Simulation summary

Na$_2$Ag$_2$SnS$_4$ [Ibam] | r2SCAN+rVV10 | calculated smallest direct band-gap energy E$_g$,dir 1.25 eV